| Compound | Space group | Case | Functional | Remark | E_f [eV atom⁻¹] |
|---|---|---|---|---|---|
| ordered Ta0.5Nb0.5Bi | Imm2 | - | DFT-PBE | - | 0.44 |
| Zr2CSi | Pmmn | - | r2SCAN+SOC | doubtful: it includes the strain energy of another functional's geometry | -0.76 |
| ZnMg2O3 | P3m1 | P3m1 order with 17% unlike pairs | DFT (r2SCAN) | - | -2.50 |
| Sr3PbF8 | Cmmm | - | PET-MAD-S 1.6 (machine-learned potential) | - | -3.86 |